When a dilute Sn solute in Co₂N (dicobalt nitride) (space group Pnnm) is calculated with r²SCAN, the heat of solution of tin on the cobalt sublattice is 2.76 eV, the enthalpy of solution of Sn substituting for Co at the solubility limit is 2.76 eV and the relaxation volume of Sn on the Co site is 11.7 Å³.